DFT results

[r2SCAN] β′-AgCd: Ag 4d orbital occupancy per atom = 9.9, occupied Ag 4d band centre relative to E_F = -5.18 eV, Cd 4d orbital occupancy per atom = 10, occupied Cd 4d band centre relative to E_F = -9.44 eV
[r2SCAN] calcium hafnium zirconium nitride (Ca3HfZr2N6) in C2/m, #12: cohesive energy E_c including the spin-orbit interaction = 6.13 eV atom⁻¹
[r2SCAN] MgCu4Sn in F-43m: E_f = -0.12 eV atom⁻¹
[r2SCAN] VZn2 intermetallic in I4/mmm, #139: volume-normalised absorption cross-section of a small spherical particle in water over 400–700 nm = 10 μm²/μm³, volume-normalised absorption cross-section of a small spherical particle in water over 700–1350 nm = 4.6 μm²/μm³
[r2SCAN] ScCoSi3 in Cmmm: 3d-projected local density of states at the Fermi level per eV per scandium atom = 0.61, 3d-projected local density of states at the Fermi level per eV per cobalt atom = 0.73, 3p-projected local density of states at the Fermi level per eV per silicon atom = 0.19
[r2SCAN+rVV10] CsRbAs2P in Fmmm: ⟨q_Bader⟩(Cs) = 0.76 e, ⟨q_Bader⟩(Rb) = 0.76 e, ⟨q_Bader⟩(As) = -0.44 e, ⟨q_Bader⟩(P) = -0.64 e
[r2SCAN] As4NiPd3TiZr2 in Pm, #6: ⟨q_Bader⟩(Zr) = 1.67 e, ⟨q_Bader⟩(Ti) = 1.45 e, ⟨q_Bader⟩(Ni) = -0.15 e, ⟨q_Bader⟩(Pd) = -0.44 e, ⟨q_Bader⟩(As) = -0.83 e
[r2SCAN] tricalcium diborate in Pnnm, #58: energy above hull (E_hull) = 28 meV per atom, cohesive energy (E_coh) = 6.36 eV atom⁻¹, mass density = 2.90 g cm⁻³; vs measured: Ca3(BO3)2 (takedaite, R-3c): density 3.11 g/cm³ (calculated from cell, X-ray)